First-principles data

* bare Co(0001), surface Co atom (bonded to 9 Co, and to Br of the adsorbate; level with the adsorbate-free surface's top heavy atom; one of 6 alike) beside intact adsorbed HfBr4, coverage 1.19 per nm²: RPBE ΔSCF on r²SCAN+rVV10 geometries (remark: its lab check passed, but had no case like this; about the mean of a spin-split line) core-level Co 2p3/2 binding-energy shift (relative to the substrate's own line) -0.21 eV